When InVP2Cl2 (Pm) (+1% biaxial strain in the (100) plane) is calculated with rev-vdW-DF2, the longest Cl–neighbour distance in the first coordination sphere is 2.541 angstrom and the perpendicular strain ε⊥ along the (100) normal is -1.377 %.

When CuAlCl2Br2 (Cm) (-1% uniaxial strain along [010]) is calculated with PBE+D3(BJ), the longest Cl–neighbour distance in the first coordination sphere is 2.365 angstrom and the mean transverse strain ε_trans is 0.231 %.

We ran r2SCAN+D3(BJ) on PtZrAs2Cl2 (P2/m, no. 10) (at a pressure of 6 GPa) and found that its longest Cl–neighbour distance in the first coordination sphere is 2.519 angstrom and its volumetric change is -9.983 %.

When InAgAsCl (I212121, no. 24) ((001)-plane biaxial strain: -1%) is calculated with GGA-PBEsol, the longest Cl–neighbour distance in the first coordination sphere is 2.788 angstrom.

We ran r²SCAN on BaPCl (Cc, no. 9) ((001)-plane biaxial strain: -3%) and found that its longest Cl–neighbour distance in the first coordination sphere is 2.245 angstrom and its perpendicular strain ε⊥ along the (001) normal is 2.697 %.

When Ga2AsCl (Pmn21) (-1% biaxial strain in the (001) plane) is calculated with GGA-PBEsol, the longest Cl–neighbour distance in the first coordination sphere is 2.555 angstrom and the perpendicular strain ε⊥ along the (001) normal is 1.002 %.

We ran PBE+D3(BJ) on ZrHfCl8 (P2, no. 3) ((001)-plane biaxial strain: -1.5%) and found that its longest Cl–neighbour distance in the first coordination sphere is 2.675 angstrom and its perpendicular strain ε⊥ along the (001) normal is 0.607 %.

When Bi4O4Cl3Br (Amm2) (-1.5% biaxial strain in the (001) plane) is calculated with PBE+D3(BJ), the longest Cl–neighbour distance in the first coordination sphere is 3.979 angstrom and the perpendicular strain ε⊥ along the (001) normal is 2.355 %.

When VOCl (Pmmn, no. 59) ((001)-plane biaxial strain: -0.8%) is calculated with r2SCAN+D3(BJ), the longest Cl–neighbour distance in the first coordination sphere is 2.364 angstrom and the perpendicular strain ε⊥ along the (001) normal is 0.842 %.

We ran PBE+D3(BJ) on HfCl4 (P2/c, no. 13) (+1% [001] uniaxial strain) and found that its longest Cl–neighbour distance in the first coordination sphere is 2.645 angstrom and its mean transverse strain ε_trans is -0.268 %.

When FeOCl (P2/c, no. 13) (-0.5% [100] uniaxial strain) is calculated with rVV10, the longest Cl–neighbour distance in the first coordination sphere is 2.368 angstrom and the mean transverse strain ε_trans is 0.178 %.

We ran PBE+D3(BJ) on TaYBr7Cl (P1, no. 1) and found that its longest Cl–neighbour distance in the first coordination sphere is 2.405 angstrom.

We ran GGA-PBE on GaCuAsCl (Cc, no. 9) (-0.75% [010] uniaxial strain) and found that its longest Cl–neighbour distance in the first coordination sphere is 2.636 angstrom and its mean transverse strain ε_trans is 0.286 %.

We ran PBE+D3(BJ) on Zr2Br5Cl3 (P1, no. 1) ((010)-plane biaxial strain: -2.4%) and found that its longest Cl–neighbour distance in the first coordination sphere is 2.673 angstrom and its perpendicular strain ε⊥ along the (010) normal is 1.069 %.

When HfBaGe2Cl (Cc, no. 9) (-2.4% [100] uniaxial strain) is calculated with r²SCAN, the longest Cl–neighbour distance in the first coordination sphere is 2.621 angstrom and the mean transverse strain ε_trans is 0.546 %.

We ran GGA-PBE on Li4Cl3Br (Cmmm) (-1% uniaxial strain along [100]) and found that its longest Cl–neighbour distance in the first coordination sphere is 2.630 angstrom and its mean transverse strain ε_trans is 0.236 %.

When AlCl3 (C2/m, no. 12) ((001)-plane biaxial strain: -2.25%) is calculated with PBE+D3(BJ), the longest Cl–neighbour distance in the first coordination sphere is 2.315 angstrom and the perpendicular strain ε⊥ along the (001) normal is 0.590 %.